| crystal | system | functional | remark | result |
|---|---|---|---|---|
| methylated a-SiO2 representing SiOCH, with surface densities of 2.8 nm⁻² for Si-CH3 and 1.4 nm⁻² for OH | reaction O-H* + Ru(EtCp)2 → O-Ru(EtCp)* + EtCpH (Ru(EtCp)2 = bis(ethylcyclopentadienyl)ruthenium), A = 1.45 nm² per cell | HSE06-D3(BJ)//r2SCAN+rVV10 | not checked against measurements; one patch of a glass that a learned potential made; the slab may have a lower form | reaction energy (from the separated reactants to the adsorbed products) 0.39 eV; reaction energy (from the separated reactants to the separated products) 1.96 eV; desorption energy of the gaseous product 1.57 eV |
| clean Ru(0001) | reaction HfCl4 → HfCl3* + Cl* at a full inhibitor layer of benzenethiol (bound by PhSH → C6H5* + S* + ½ H2; 1.9 per nm²), A = 1.57 nm² per cell | r2SCAN+rVV10 | not checked against measurements; the inhibitors move aside, over an unknown barrier | reaction energy (from the separated reactants to the adsorbed products) -0.74 eV |
| reaction Al(CH3CH(CH2)CH3)* → Al* + CH3CH(CH2)CH3* on Al/Sc-terminated Al3Sc(111) | - | optB88-vdW//rev-vdW-DF2 | this method puts whole depositions too far uphill | reaction energy (each species adsorbed separately) 0.32 eV |
| surface reaction between Al(CH3)2* and MoOF4* giving Al(CH3)2F* and MoOF3* on molybdenum (110) | - | optB88-vdW//rev-vdW-DF2 | this method puts whole depositions too far uphill; a pose with a barely broken bond is lower | reaction energy (each species adsorbed separately) -1.04 eV |
| reaction Rh(MeCp)(chd)* → Rh(chd)* + (MeCp)* on Rh(211) | chd: 1,3-cyclohexadiene | r2SCAN+rVV10//rev-vdW-DF2 | this method puts whole depositions too far uphill; the slab's lower magnetic state isn't used | reaction energy (each species adsorbed separately) -2.08 eV |
| P-doped silica glass (PSG, atomic P/Si = 1/8, Si32P4O74 supercell) | reaction P-O + H2 → P-H + H-O of one molecule with one P-O bond, lowest located in a site search for this bond type | PBE0-D3(BJ) on r2SCAN+rVV10 geometries | the same calculation in r2SCAN+rVV10 missed its lab check on reaction energies; the glass is a bond-switching model | reaction energy (from the free gas and the empty glass, negative if favourable) -0.23 eV |
| cleavage of hydrogen from surface-bound SiH2Cl2, with SiHCl2 and H both staying adsorbed, on CoSi2(111) terminated by silicon | - | optB88-vdW//rev-vdW-DF2 | not checked against measurements | reaction energy (each species adsorbed separately) -0.88 eV |
| amorphous Si3N4 surface with 4.3 NH2 nm⁻² and 4.3 NH nm⁻² | reaction N-H* + Hf(NEtMe)4 → N-Hf(NEtMe)3* + HNEtMe (Hf(NEtMe)4 = tetrakis(ethylmethylamido)hafnium) at a full inhibitor layer of acetylacetone (enol) (bound by Hacac + NH2* → C5H7O2* + NH3; 3.4 per nm²), less one molecule per cell,, A = 1.16 nm² per cell | rev-vdW-DF2//r2SCAN+rVV10 | not checked against measurements; its edge-sharing tetrahedra may be unusually reactive; one patch of a glass that a learned potential made; the slab has a lower form | reaction energy (from the separated reactants to the adsorbed products) 1.74 eV; reaction energy (from the separated reactants to the separated products) 1.30 eV |
| reaction CoCp2* → Co(Cp)* + (Cp)* on Co(0001) | - | rev-vdW-DF2 | this method puts whole depositions too far uphill | reaction energy (each species adsorbed separately) -1.57 eV |
| Si(100)-(2×1), with one H on each dimer atom | reaction Si-H* + Ru(dmpd)2 → Si-Ru(dmpd)* + Hdmpd (with further changes of bonds; Ru(dmpd)2 = bis(2,4-dimethylpentadienyl)ruthenium), 1.18 nm² cell | rev-vdW-DF2//r2SCAN+rVV10 | not checked against measurements; other bonds change too | reaction energy (from the separated reactants to the separated products) -0.10 eV; desorption energy of the gaseous product 0.39 eV |
| reaction SiCH3* → CH3* + Si* on Si-terminated hexagonal MoSi2(10-11) | - | r2SCAN+rVV10//rev-vdW-DF2 | not checked against measurements | reaction energy (each species adsorbed separately) 0.03 eV |
| splitting of chemisorbed SiH2CH3 into adsorbed SiHCH3 and a hydrogen adatom on Si-terminated WSi2(112) with the tetragonal structure | - | optB88-vdW//rev-vdW-DF2 | not checked against measurements | reaction energy (each species adsorbed separately) -0.32 eV |